Calculated properties

Crystal & Space group & Theory & Shear modulus [GPa] & Young's modulus of elasticity [GPa] \\
\hline
Cu8Cr4Ge7O24 & P-3m1 & r2SCAN+U & 66 & 176 \\
rhombohedral Li$_{2}$Sc$_{3}$AsS$_{4}$ & R-3m & r2SCAN & 41 & 101 \\
rhombohedral Cu$_{4}$Nb$_{3}$WO$_{12}$ & R-3 & r2SCAN & 64 & 177 \\
trigonal NaCrTe$_{2}$ & P-3m1 & r2SCAN & 25 & 61 \\
tetragonal Pb$_{3}$Cu$_{8}$O$_{16}$ & P-4 & r2SCAN & 43 & 114 \\
FeCoAl4 & P4/mmm & PBEsol & 76 & 197 \\
trigonal Ni$_{12}$Al$_{11}$Si & P3 & r2SCAN & 99 & 249 \\
tetragonal V$_{4}$Pd$_{21}$ & I4/m & r2SCAN & 68 & 182 \\
orthorhombic Sr$_{2}$MnO$_{3}$ & Pca2$_{1}$ & r2SCAN & 45 & 116 \\
tetragonal FeCo$_{2}$Rh$_{2}$ & P4/m & r2SCAN & 66 & 179 \\
tetragonal InAlSi$_{2}$S$_{6}$ & I4/mcm & r2SCAN & 11 & 27 \\
tetragonal Ta$_{3}$Os$_{2}$C$_{3}$ & I4/mmm & r2SCAN & 203.8 & 510 \\
VPd5 & Cmmm & r2SCAN & 65 & 175 \\
triclinic Cs$_{4}$CuGaTe$_{4}$ & P-1 & r2SCAN+rVV10 & 5 & 14 \\
Ca7LaCo8N8 & P-4m2 & r2SCAN & 54 & 138 \\
orthorhombic ZnMnGeO$_{4}$ & Pnma & r2SCAN+U+rVV10 & 49 & 131 \\
TaFe3 & P4/mmm & r2SCAN & 74 & 196 \\
tetragonal Co$_{4}$Pd & I4/m & r2SCAN+rVV10 & 71 & 190 \\
orthorhombic Mn$_{2}$CoGe$_{2}$ & Pnma & r2SCAN & 72 & 175 \\
hexagonal CuFeSc$_{2}$O$_{5}$ & P-6m2 & r2SCAN+U & 55 & 150 \\
trigonal YSc$_{3}$Fe$_{6}$Si$_{2}$ & P3m1 & r2SCAN & 83 & 201 \\
monoclinic Pd$_{6}$B & C2/c & r2SCAN & 43 & 119 \\
rhombohedral thorium monocarbide & R-3m & r2SCAN & 56 & 148 \\
monoclinic Mo$_{5}$O$_{14}$Cl$_{2}$ & Cm & r2SCAN & 21 & 50 \\
Ta2Ni8Cu2Zn5Al3 & R3m & r2SCAN & 47.6 & 131 \\
tetragonal Sr$_{2}$N$_{3}$H & I4$_{1}$md & r2SCAN & 35 & 89 \\
rhombohedral BaSn$_{2}$Sb$_{2}$ & R-3m & r2SCAN+rVV10 & 27 & 65 \\
monoclinic Fe$_{3}$RhO$_{6}$ & Cm & r2SCAN+U & 56 & 151 \\
orthorhombic Al$_{2}$WO$_{6}$ & Pbcn & r2SCAN & 131 & 333 \\
tetragonal Fe$_{5}$B$_{2}$Sb & I4/mcm & r2SCAN & 81 & 203 \\
cubic magnesium sulfide & P-43m & r2SCAN & 18 & 44 \\
hexagonal beryllium sulfide & P6$_{3}$mc & r2SCAN & 70 & 169 \\